First-principles data

tetragonal Cu2LaSi2 (space group I4/mmm) / r2SCAN meta-GGA / elastic shear modulus 73 GPa / Young modulus 179 GPa
triclinic Nb2Cu3O8 (space group P-1) / r²SCAN+U / elastic shear modulus 55 GPa / Young modulus 143 GPa
ZrCu2As2 (space group P-3m1) / r2SCAN meta-GGA / elastic shear modulus 44 GPa / Young modulus 118 GPa
tetragonal Be2CaN2 (space group I4/mcm) / r2SCAN meta-GGA / elastic shear modulus 70 GPa / Young modulus 175 GPa
RbHfON (space group Pbca) / r²SCAN+rVV10 / elastic shear modulus 25 GPa / Young modulus 64 GPa
tetragonal VTi2Si2 (space group P4/mbm) / r2SCAN meta-GGA / elastic shear modulus 117 GPa / Young modulus 279 GPa
UO2(ClO4)2 (space group P-1) / r²SCAN+rVV10 / elastic shear modulus 12 GPa / Young modulus 31 GPa
Y2Cu5Be2Al3 (space group C2/m) / r2SCAN meta-GGA / elastic shear modulus 70 GPa / Young modulus 174 GPa
Cs2Pb2O3 (space group I213) / r²SCAN+rVV10 / elastic shear modulus 10 GPa / Young modulus 26 GPa
rhombohedral Al3CuSc2 (space group R-3m) / r2SCAN meta-GGA / elastic shear modulus 72 GPa / Young modulus 175 GPa
monoclinic SnPO4 (space group P21/c) / r2SCAN meta-GGA / elastic shear modulus 42 GPa / Young modulus 100 GPa
orthorhombic Mo3VSn3SbO16 (space group Cmm2) / r2SCAN meta-GGA / elastic shear modulus 90 GPa / Young modulus 237 GPa
cubic AsS3 (space group P4132) / r²SCAN+rVV10 / elastic shear modulus 1 GPa / Young modulus 4 GPa
monoclinic Se8O15 (space group C2) / r2SCAN meta-GGA / elastic shear modulus 13 GPa / Young modulus 33 GPa
tetragonal AcSi2 (space group I41/amd) / r²SCAN+rVV10 / elastic shear modulus 41 GPa / Young modulus 104 GPa
tetragonal Al2Mg3As4 (space group P-42m) / r2SCAN meta-GGA / elastic shear modulus 37 GPa / Young modulus 93 GPa
cubic Ti3NiCu2O8 (space group P4332) / r²SCAN+U / elastic shear modulus 62 GPa / Young modulus 167 GPa
cubic ordered Ba0.5Ca0.5Te (space group Fd-3m) / r²SCAN+rVV10 / elastic shear modulus 22 GPa / Young modulus 54 GPa
Sr5BiCuTi5O18 (space group P3) / r2SCAN meta-GGA / elastic shear modulus 79 GPa / Young modulus 201 GPa
CaMnO4 (space group I41/amd) / r²SCAN+U / elastic shear modulus 28 GPa / Young modulus 75 GPa
K2GeP2 (space group Ibam) / r²SCAN+rVV10 / elastic shear modulus 13 GPa / Young modulus 33 GPa
tetragonal RuNiW2 (space group P4/mmm) / r2SCAN meta-GGA / elastic shear modulus 132 GPa / Young modulus 346 GPa
cubic Zr6Hf2C7 (space group Fm-3m) / r2SCAN meta-GGA / elastic shear modulus 158 GPa / Young modulus 380 GPa
cubic MoTa (space group Pm-3m) / r2SCAN meta-GGA / elastic shear modulus 81 GPa / Young modulus 218 GPa